TiNbGa6 (space group P4/mmm), on the lattice of TiNbAl6; r²SCAN; resistivity ρ at 300 K: 22 μΩ cm
monoclinic CaZnIn (space group #12); r²SCAN; resistivity ρ at 300 K: 24 μΩ cm